Simulation summary

TaNbO5 in C2/m (+1% uniaxial strain along [010]) was studied in PBE, where its longest Nb–neighbour distance in the first coordination sphere equals 2.236 Å and its strain averaged over the two transverse directions equals -0.071 %.